Calculated properties

At the r2SCAN meta-GGA level, AlN (wurtzite), Zn content 16.7% and Hf content 16.7% of cation sites ((0001) film, equibiaxial strain -1%, one SQS realization, cell contents Al32Zn8Hf8N48) (remark: the same calculation in r2SCAN+rVV10 missed its lab check) shows a high-frequency relative permittivity ε∞ perpendicular to c of 5.03 and an electronic dielectric constant along [0001] of 5.25.

According to DFT (PBEsol), AlN (wurtzite), Mg content 16.7% and Hf content 16.7% of cation sites ((0001) film, equibiaxial strain 0%, one SQS realization, cell contents Al32Mg8Hf8N48) (remark: the same calculation in r2SCAN+rVV10 missed its lab check) has a high-frequency relative permittivity ε∞ perpendicular to c of 5.20 and an electronic dielectric constant along [0001] of 5.51.

According to DFT-LDA, wurtzite AlN with Be on 8.33% of the cation sites and Hf on 8.33% of the cation sites (stress-free, one quasi-random Al40Be4Hf4N48 cell) (remark: the same calculation in r2SCAN+rVV10 missed its lab check) has a high-frequency relative permittivity ε∞ perpendicular to c of 4.86 and an electronic dielectric constant along [0001] of 5.16.

At the DFT (PBEsol) level, wurtzite-type Al0.75Sc0.25N with lanthanum substituted on 8.33% of the cation sites ((0001) film, equibiaxial strain -1%, one SQS realization, cell contents Al32Sc12La4N48) (remark: the same calculation in r2SCAN+rVV10 missed its lab check) shows a high-frequency relative permittivity ε∞ perpendicular to c of 5.78 and an electronic dielectric constant along [0001] of 5.95.

At the r2SCAN meta-GGA level, wurtzite-type AlN with yttrium substituted on 33.3% of the cation sites ((0001) film, equibiaxial strain -2%, one SQS realization, cell contents Al32Y16N48) (remark: the same calculation in r2SCAN+rVV10 missed its lab check) shows a high-frequency relative permittivity ε∞ perpendicular to c of 5.16 and an electronic dielectric constant along [0001] of 5.23.

According to r2SCAN meta-GGA, wurtzite ZnO with Li on 4.17% of the cation sites and Al on 4.17% of the cation sites (stress-free, one quasi-random Zn44Li2Al2O48 cell) (remark: the same calculation in r2SCAN+rVV10 missed its lab check) has a high-frequency relative permittivity ε∞ perpendicular to c of 4.12 and an electronic dielectric constant along [0001] of 4.19.

According to r2SCAN meta-GGA, wurtzite Al0.75Sc0.25N with oxygen substituted on 6.25% of anion sites and a compensating cation-vacancy concentration of 2.08% of cation sites ((0001) film, equibiaxial strain +3%, one SQS realization, cell contents Al35Sc12N45O3) (remark: the same calculation in r2SCAN+rVV10 missed its lab check) has a high-frequency relative permittivity ε∞ perpendicular to c of 4.71 and an electronic dielectric constant along [0001] of 4.88.

At the r²SCAN+rVV10 level, AlN (wurtzite), Ca content 4.17% and Si content 4.17% of cation sites (cell and ions relaxed to zero stress, single Al44Ca2Si2N48 SQS cell) (remark: this method missed its lab check) shows a high-frequency relative permittivity ε∞ perpendicular to c of 4.27 and an electronic dielectric constant along [0001] of 4.44.

According to DFT (PBEsol), wurtzite Al0.75Sc0.25N with silicon substituted on 6.25% of cation sites and a compensating cation-vacancy concentration of 2.08% of cation sites (cell and ions relaxed to zero stress, single Al32Sc12Si3N48 SQS cell) (remark: the same calculation in r2SCAN+rVV10 missed its lab check) has a high-frequency relative permittivity ε∞ perpendicular to c of 5.21 and an electronic dielectric constant along [0001] of 5.49.

At the DFT-LDA level, wurtzite AlN with Ge on 12.5% of the cation sites and compensating vacancies on 4.17% of the cation sites (stress-free, one quasi-random Al40Ge6N48 cell) (remark: the same calculation in r2SCAN+rVV10 missed its lab check) shows a high-frequency relative permittivity ε∞ perpendicular to c of 4.62 and an electronic dielectric constant along [0001] of 4.83.

According to r²SCAN+rVV10, wurtzite-type Al0.67Sc0.33N with indium substituted on 12.5% of the cation sites (cell and ions relaxed to zero stress, single Al26Sc16In6N48 SQS cell) (remark: this method missed its lab check) has a high-frequency relative permittivity ε∞ perpendicular to c of 5.23 and an electronic dielectric constant along [0001] of 5.49.

According to r²SCAN+rVV10, wurtzite-type AlN with lutetium substituted on 33.3% of the cation sites ((0001) film, equibiaxial strain +1%, one SQS realization, cell contents Al32Lu16N48) (remark: this method missed its lab check) has a high-frequency relative permittivity ε∞ perpendicular to c of 5.03 and an electronic dielectric constant along [0001] of 5.21.

At the r²SCAN+rVV10 level, GaN (wurtzite), Ca content 8.33% and Zr content 8.33% of cation sites ((0001) film, equibiaxial strain +2%, one SQS realization, cell contents Ga40Ca4Zr4N48) (remark: this method missed its lab check) shows a high-frequency relative permittivity ε∞ perpendicular to c of 5.88 and an electronic dielectric constant along [0001] of 5.94.

At the r2SCAN meta-GGA level, wurtzite AlN with Zn on 8.33% of the cation sites and Hf on 8.33% of the cation sites (stress-free, one quasi-random Al40Zn4Hf4N48 cell) (remark: the same calculation in r2SCAN+rVV10 missed its lab check) shows a high-frequency relative permittivity ε∞ perpendicular to c of 4.59 and an electronic dielectric constant along [0001] of 4.87.

According to DFT (PBEsol), wurtzite Al0.75Sc0.25N with Ca on 4.17% of the cation sites and Zr on 4.17% of the cation sites (stress-free, one quasi-random Al32Sc12Zr2Ca2N48 cell) (remark: the same calculation in r2SCAN+rVV10 missed its lab check) has a high-frequency relative permittivity ε∞ perpendicular to c of 5.46 and an electronic dielectric constant along [0001] of 5.74.

At the HSE06 hybrid DFT level, cation-substituted wurtzite AlN with 12.5 Mg and 12.5 Hf atoms per 100 cation sites and all dopants in every other cation layer perpendicular to the c axis (unstrained Al36Mg6Hf6N48 supercell) (remark: the same calculation in r2SCAN+rVV10 missed its lab check) shows a high-frequency relative permittivity ε∞ perpendicular to c of 4.52 and an electronic dielectric constant along [0001] of 4.68.